First-principles data

[DD-PBE0] ILaNa2O6 [R-3], biaxial ε∥ = +2%, (11-20) plane: calculated band gap = 5.56 eV
[r2SCAN0] AsB4NP2 [R3m]: calculated band gap = 1.68 eV
[HSE] ordered Rb0.2Cs0.8F [C2/m]: mean electron effective mass = 0.43 electron masses
[HSE06+D3(BJ)] BrI [P21/c] (remark: doubtful: it relaxed to a cell whose proportions differ from the given one's by over 8%): lowest optical phonon at the zone centre (negative if imaginary) = 18.81 cm⁻¹
[GGA-PBEsol] ordered Sc0.5In0.5N [R-3m]: elastic Debye temperature = 594.5 K
[PET-OMat-S (machine-learned potential)] Au2ZnSiS2Te2 [C2]: formation energy = -0.24 eV per atom
[HSE] AlIr2Zn [P4/mmm] (remark: without LO-TO splitting): highest zone-center phonon frequency = 372 cm⁻¹
[PET-OMAD-S (machine-learned potential)] CaPbS2 [C2/m]: volume = 24.2 Å³ per atom
[r2SCAN+D3(BJ)-ATM] BiNa2O4Y [P2/m], under 5 GPa pressure: static dielectric constant = 35.4
[GGA-PBEsol] As2CZn [R-3m]: density of states within about 0.2 eV of the Fermi level = 0.436 states/eV per atom, mean Fermi velocity = 7.177 10⁵ m/s
[HSE] GeIrLaN [P4/nmm]: elastic constant C33 = 330.1 GPa, elastic constant C44 = 71.60 GPa, Poisson's ratio (Hill average) = 0.290, longitudinal speed of sound in a polycrystal = 5.163 km/s, transverse speed of sound in a polycrystal = 2.808 km/s, elastic Debye temperature = 360.5 K
[GGA-PBEsol] MgZnSSe [P-4m2], +2% biaxial strain in the (001) plane: energy relative to the unstrained cell = 3.398 meV/atom, mean in-plane stress, positive in tension = 1.185 GPa